DFT results

Crystal  Symmetry  System  Method  Remark  Result
wurtzite aluminum nitride  -  Li_Al center, μ_tot(q = +1) = 3 μB, μ_tot(q = 0) = 2 μB, q = 0 in a metastable atomic configuration  r2SCAN meta-GGA  the spin is unsure; from an extrapolated curve; such values missed their lab check  relaxation energy (charge +1, from the geometry of charge 0) 0.44 eV; Huang Rhys factor (charge +1, from the geometry of charge 0) 7.6
3C-gallium(III) phosphide  -  Sb_Ga center, M_tot = 0 μ_B at q = 0, M_tot = 1 μ_B at q = -1  r2SCAN meta-GGA  one charge would lose its carrier to a band; from an extrapolated curve; such values missed their lab check  relaxation energy (charge -1, from the geometry of charge 0) 0.24 eV; Huang Rhys factor (charge -1, from the geometry of charge 0) 25
3C-silicon carbide  F-43m  Co_Si center, M_tot = 4 μ_B at q = -1, M_tot = 3 μ_B at q = -2  r2SCAN meta-GGA  the spin is unsure; such values missed their lab check  relaxation energy (charge -1, from the geometry of charge -2) 0.20 eV; Huang Rhys factor (charge -1, from the geometry of charge -2) 2.3; effective phonon energy (charge -1, along the -1/-2 configuration coordinate) 76 meV; relaxation energy (charge -2, from the geometry of charge -1) 0.20 eV; Huang Rhys factor (charge -2, from the geometry of charge -1) 2.2; effective phonon energy (charge -2, along the -1/-2 configuration coordinate) 76 meV
cubic BN (boron nitride)  F-43m  Co_B center, M_tot = 1 μ_B at q = +1, M_tot = 2 μ_B at q = 0  DD-r2SCAN  such values missed their lab check  relaxation energy (charge +1, from the geometry of charge 0) 0.49 eV; Huang Rhys factor (charge +1, from the geometry of charge 0) 5.6; effective phonon energy (charge +1, along the +1/0 configuration coordinate) 72 meV; relaxation energy (charge 0, from the geometry of charge +1) 0.56 eV; Huang Rhys factor (charge 0, from the geometry of charge +1) 6.1; effective phonon energy (charge 0, along the +1/0 configuration coordinate) 78 meV
monoclinic InGaZnO4 (IGZO)  P2/m  nearest-neighbor F_i–F_O pair, cations ordered, O site, first shell of 2 Ga + 2 Zn with mean distance 1.99 Å, m_tot = 2 μB at q = +2 and 1 μB at q = +1, metastable (not lowest-energy) state at q = +1  HISS  from an extrapolated curve; such values missed their lab check  relaxation energy (charge +2, from the geometry of charge +1) 1.33 eV; Huang Rhys factor (charge +2, from the geometry of charge +1) 40
cubic indium(III) oxide  -  Te_O center, μ_tot(q = +6) = 0 μB, μ_tot(q = +5) = 1 μB, q = +6 in a metastable atomic configuration  HSE06 hybrid DFT  it has rearranged away from the named sites; a lower state was found; one charge is never the lowest (negative U); an unsure charge correction; such values missed their lab check  relaxation energy (charge +6, from the geometry of charge +5) 1.63 eV
monoclinic HfO2  P21/c  Si on Hf's site next to a vacancy of O, on the O site with 3 Hf neighbours at a mean 2.08 Å, net spin 0 μB at charge -2 and 1 μB at charge -3, in a metastable form at charge -2  HISS  it has rearranged away from the named sites; one charge is never the lowest (negative U); from an extrapolated curve; such values missed their lab check  relaxation energy (charge -3, from the geometry of charge -2) 1.71 eV; Huang Rhys factor (charge -3, from the geometry of charge -2) 46
wurtzite zinc(II) oxide  -  nearest-neighbor H_i–V_Zn pair, M_tot = 1 μ_B at q = 0, M_tot = 0 μ_B at q = -1  r2SCAN meta-GGA  depends on the cell's size; such values missed their lab check  relaxation energy (charge 0, from the geometry of charge -1) 0.24 eV; Huang Rhys factor (charge 0, from the geometry of charge -1) 4.2; effective phonon energy (charge 0, along the 0/-1 configuration coordinate) 25 meV; relaxation energy (charge -1, from the geometry of charge 0) 0.25 eV; Huang Rhys factor (charge -1, from the geometry of charge 0) 4.4; effective phonon energy (charge -1, along the 0/-1 configuration coordinate) 29 meV